Calculated properties

Task: estimate the r2SCAN with a full core hole result for an O atom (neighbours Ga at 1.85 Å (which has 4 O), Ga at 1.88 Å (5 O), Ga at 1.93 Å (4 O); 2.61 Å from the defect) at an O vacancy (charge 0; the missing O was bonded to 2 Ga and 1 Zn; nearest metals Ga at 1.4 Å, Zn at 1.7 Å, Ga at 1.8 Å, Zn at 3.3 Å and Ga at 3.5 Å) in amorphous Ga-Zn oxide (Ga:Zn = 2:1) (remark: such values missed their lab check; a learned potential made the glass).
Answer: shift in the O K-edge absorption threshold with respect to the same atom without the defect -0.68 eV and O K-edge XANES centroid shift (same atom, with defect minus without) -0.07 eV